- Sc2CoGa (Fm-3m), (110) surface, 9.0 Å film: DFT-HSE06 (remark: not the ground state) net spin moment 0.20 Bohr magnetons per atom
- Fe$_{3}$Ni$_{5}$ (R3m): DFT-PBEsol net spin moment 1.30 Bohr magnetons per atom
- YFeB (100) (P4/nmm), 12.3 Å slab: DFT-PBEsol net spin moment 0.14 Bohr magnetons per atom
- Co$_{3}$Ga (100) (I4/mmm), 7.2 Å slab: MGGAC net spin moment 1.30 Bohr magnetons per atom
- OsO$_{2}$Cl$_{2}$ (I4/mmm), ultrathin sheet, layer number N = 1: r2SCAN+D3(BJ)-ATM (remark: doubtful) net spin moment 0.23 Bohr magnetons per atom
- HfMoSn2Se8 (C2/m), sheet, 1 layer: DFT-HSE06 (remark: not the ground state) net spin moment 0.17 Bohr magnetons per atom
- Co$_{3}$PdNi$_{2}$ (101) (P4/mmm), 9.8 Å slab: DFT-r2SCAN net spin moment 1.27 Bohr magnetons per atom
- CrIr2Rh (Ama2): MS-B86bl net spin moment 0.22 Bohr magnetons per atom
- MnNi$_{2}$Al$_{3}$, (110) thin film, thickness ≈ 8 Å, Ga substituted for the outermost Al: DFT-PBEsol net spin moment 0.45 Bohr magnetons per atom
- Fe5Sb4 (I4/m), (110) surface, 19.6 Å film: DFT-PBEsol net spin moment 0.94 Bohr magnetons per atom
- KMnCl3 (P21/m), (001) surface, 8.0 Å film: EV93 (remark: not the ground state) net spin moment 1.00 Bohr magnetons per atom
- L12 Pd3Fe (Pm-3m): DFT (LDA) net spin moment 1.04 Bohr magnetons per atom; vs measured: saturation moment per atom = 0.975 μB (Cu3Au type (L1_2))
- Fe$_{2}$CoPt$_{5}$Ni$_{4}$ (P1): DFT-HSE06 net spin moment 1.23 Bohr magnetons per atom
- EuGa4 (I4/mmm), (100) surface, 8.6 Å film: DFT-r2SCAN net spin moment 1.40 Bohr magnetons per atom
- Mn$_{3}$Fe$_{5}$ (Pmm2): LDA (VWN) net spin moment 0.00 Bohr magnetons per atom
- CaCo$_{2}$Sb$_{2}$ (100) (I4/mmm), 8.5 Å slab: DFT-HSE06 net spin moment 0.60 Bohr magnetons per atom
- O'3-sodium nickel oxide (100), 7.5 Å slab: DFT (LDA) net spin moment 0.26 Bohr magnetons per atom
- ScCr2Te4 (C2/m), (001) surface, 6.1 Å film: TASK net spin moment 1.01 Bohr magnetons per atom
- Heusler Co$_{2}$MnGa (110), 6.0 Å slab: vdW-DF-cx net spin moment 1.11 Bohr magnetons per atom
- Pt$_{2}$Ni$_{3}$Cu (P4/mmm): DFT-HSE06 net spin moment 0.66 Bohr magnetons per atom
- WCo$_{4}$Al (10$\bar{1}$0) (P$\bar{3}$m1), 12.0 Å slab: DFT-r2SCAN net spin moment 1.14 Bohr magnetons per atom
- Mn$_{6}$SiGeC$_{2}$ (I$\bar{4}$2m): DFT-HSE06 (remark: doubtful) net spin moment 2.37 Bohr magnetons per atom
- GdCuCd (P$\bar{6}$2m): HSE03 net spin moment 2.53 Bohr magnetons per atom
- MnFe$_{3}$Sn$_{2}$F$_{12}$ (C2): DFT-r2SCAN net spin moment 0.94 Bohr magnetons per atom